Task: estimate the r2SCAN0 result for tetragonal YRb₃F₆ (I4/mmm, no. 139).
Answer: optical dielectric constant 1.81, minimum optical phonon frequency at q = 0 -114 cm-1 and wavenumber of the highest vibrational mode at the Brillouin zone center with TO–LO splitting 502 cm-1

Task: estimate the B3LYP result for monoclinic Al₂Ag₂SeS₃ (C2, no. 5).
Answer: optical dielectric constant 5.09, minimum optical phonon frequency at q = 0 43 cm-1 and wavenumber of the highest vibrational mode at the Brillouin zone center with TO–LO splitting 470 cm-1

Task: estimate the PBE0 result for orthorhombic Dy₂BaO₄ (Pnma, no. 62).
Answer: optical dielectric constant 3.84, minimum optical phonon frequency at q = 0 49 cm-1 and wavenumber of the highest vibrational mode at the Brillouin zone center with TO–LO splitting 585 cm-1

Task: estimate the HSE06, on the structure from r2SCAN+U result for Fe-langasite Fe₃Ba₃SbSi₂O₁₄.
Answer: optical dielectric constant 3.43

Task: estimate the r2SCANh result for orthorhombic NbBiO₄ (Pnna, no. 52).
Answer: optical dielectric constant 5.21, minimum optical phonon frequency at q = 0 22 cm-1 and wavenumber of the highest vibrational mode at the Brillouin zone center with TO–LO splitting 902 cm-1

Q: What does HSE give for CuCr2O4 (I41/amd)?
A: The optical dielectric constant is 5.13, the minimum optical phonon frequency at q = 0 is 97 cm-1, the wavenumber of the highest vibrational mode at the Brillouin zone center with TO–LO splitting is 704 cm-1, the static birefringence is 1.388 and the lowest IR-active phonon frequency is 97 cm-1.

Task: estimate the r2SCANh result for BaMo3O10 (P21/c).
Answer: optical dielectric constant 4.16, minimum optical phonon frequency at q = 0 40 cm-1 and wavenumber of the highest vibrational mode at the Brillouin zone center with TO–LO splitting 1028 cm-1

Task: estimate the r2SCANh result for perovskite RhLaO₃.
Answer: optical dielectric constant 7.22, minimum optical phonon frequency at q = 0 83 cm-1 and wavenumber of the highest vibrational mode at the Brillouin zone center with TO–LO splitting 648 cm-1

Q: What does HSE06, on the structure from r2SCAN+rVV10 give for orthorhombic ScGd₃O₆ (Cmc2₁, no. 36)?
A: The optical dielectric constant is 3.97.

Q: What does HSE give for β-Li2TiO3 (C2/c)?
A: The optical dielectric constant is 4.06, the minimum optical phonon frequency at q = 0 is 74 cm-1 and the wavenumber of the highest vibrational mode at the Brillouin zone center with TO–LO splitting is 794 cm-1.

Q: What does HSE06, on the structure from r2SCAN+U give for FePO4 (Cmcm)?
A: The optical dielectric constant is 3.73.

Q: What does HSE give for CuPt-ordered GaInP₂ (R3m, no. 160)?
A: The optical dielectric constant is 9.14, the minimum optical phonon frequency at q = 0 is 69 cm-1 and the wavenumber of the highest vibrational mode at the Brillouin zone center with TO–LO splitting is 385 cm-1.

Q: What does r2SCANh give for monoclinic CdHgO₂ (C2/m, no. 12)?
A: The optical dielectric constant is 4.77, the minimum optical phonon frequency at q = 0 is 84 cm-1 and the wavenumber of the highest vibrational mode at the Brillouin zone center with TO–LO splitting is 719 cm-1.

Q: What does HSE06, on the structure from r2SCAN+rVV10 give for rhombohedral InGd₃O₆ (R3̄, no. 148)?
A: The optical dielectric constant is 3.76.

Task: estimate the HSEsol result for Cu3TaTe4 (P-43m).
Answer: optical dielectric constant 7.79, minimum optical phonon frequency at q = 0 62 cm-1 and wavenumber of the highest vibrational mode at the Brillouin zone center with TO–LO splitting 234 cm-1

Task: estimate the HSE result for Ca2SiSe4 (Pnma).
Answer: optical dielectric constant 4.51, minimum optical phonon frequency at q = 0 32 cm-1 and wavenumber of the highest vibrational mode at the Brillouin zone center with TO–LO splitting 466 cm-1

Task: estimate the HSE06, on the structure from r2SCAN+U result for Mg2CoV2O8 (Cmce).
Answer: optical dielectric constant 3.87

Task: estimate the HSE06, on the structure from r2SCAN result for triclinic W₂ZnCuO₈ (P1̄, no. 2).
Answer: optical dielectric constant 4.73

Task: estimate the B3LYP result for tetragonal GaMg₂CuS₄ (I4̄2m, no. 121).
Answer: optical dielectric constant 4.77, minimum optical phonon frequency at q = 0 81 cm-1 and wavenumber of the highest vibrational mode at the Brillouin zone center with TO–LO splitting 413 cm-1

Task: estimate the r2SCAN0 result for Al2Ge2O7 (C2/c).
Answer: optical dielectric constant 2.77, minimum optical phonon frequency at q = 0 107 cm-1 and wavenumber of the highest vibrational mode at the Brillouin zone center with TO–LO splitting 1075 cm-1

Task: estimate the r²SCAN result for ZnGeO₃ ilmenite.
Answer: optical dielectric constant 4.03, minimum optical phonon frequency at q = 0 132 cm-1 and wavenumber of the highest vibrational mode at the Brillouin zone center with TO–LO splitting 704 cm-1

Q: What does r²SCAN give for BaPbSi2O6 (P21)?
A: The optical dielectric constant is 3.16, the minimum optical phonon frequency at q = 0 is 39 cm-1 and the wavenumber of the highest vibrational mode at the Brillouin zone center with TO–LO splitting is 1075 cm-1.

Q: What does r2SCANh give for Ag2InBSe4 (I-4)?
A: The optical dielectric constant is 7.44, the minimum optical phonon frequency at q = 0 is 21 cm-1 and the wavenumber of the highest vibrational mode at the Brillouin zone center with TO–LO splitting is 558 cm-1.

Task: estimate the HSE result for SmTiO3Cl (C2/m).
Answer: optical dielectric constant 4.00, minimum optical phonon frequency at q = 0 59 cm-1 and wavenumber of the highest vibrational mode at the Brillouin zone center with TO–LO splitting 822 cm-1

Q: What does r²SCAN give for gamma-Ca2SiO4 (Pnma)?
A: The optical dielectric constant is 2.82, the minimum optical phonon frequency at q = 0 is 77 cm-1 and the wavenumber of the highest vibrational mode at the Brillouin zone center with TO–LO splitting is 1013 cm-1.

Task: estimate the HSE result for TaNb2O6 (P21/c).
Answer: optical dielectric constant 7.14, minimum optical phonon frequency at q = 0 97 cm-1 and wavenumber of the highest vibrational mode at the Brillouin zone center with TO–LO splitting 832 cm-1

Measurements on MoO3 (Pnma) find an electronic permittivity of 5.7.
Q: What does r2SCAN+U give for beta′-MoO₃ (P2₁/c, no. 14)?
A: The optical dielectric constant is 5.43, the lowest optical phonon frequency is 46 cm-1, the wavenumber of the highest vibrational mode at the Brillouin zone center with TO–LO splitting is 1029 cm-1 and the wavenumber span over which the real part of the dielectric function ε_1 is negative, within 770 to 1250 cm⁻¹ is 101.9 cm-1.

Task: estimate the r2SCAN0 result for tetragonal Ba₂GeO₄ (I4/mmm, no. 139).
Answer: optical dielectric constant 3.74, minimum optical phonon frequency at q = 0 108 cm-1 and wavenumber of the highest vibrational mode at the Brillouin zone center with TO–LO splitting 670 cm-1

Q: What does HSE06, on the structure from r2SCAN+U give for SrFeSbO5 (C2/c)?
A: The optical dielectric constant is 3.70.

Task: estimate the r²SCAN result for rhombohedral DySbTe₃ (R3m, no. 160).
Answer: optical dielectric constant 15.97

Task: estimate the r2SCANh result for perovskite YLaO₃.
Answer: optical dielectric constant 4.06, minimum optical phonon frequency at q = 0 67 cm-1 and wavenumber of the highest vibrational mode at the Brillouin zone center with TO–LO splitting 622 cm-1

Task: estimate the HSE06, on the structure from r2SCAN+U result for double perovskite WNiBa₂O₆.
Answer: optical dielectric constant 4.52